compound & space group & system & functional & nearest-neighbour distance d$_{NN}$ of Ce (neighbour: O), charge +1 [angstrom] & Ce displacement from the ideal lattice site, charge state +1 [angstrom] & nearest-neighbour distance d$_{NN}$ of Ce (neighbour: O), charge 0 [angstrom] & Ce displacement from the ideal lattice site, charge state 0 [angstrom] \\
\hline
ZnInGaO$_4$ & R3m, rhombohedral & cerium at the gallium position (CeGa) & HSE & 2.12 & 0.07 & 2.19 & 0.09 \\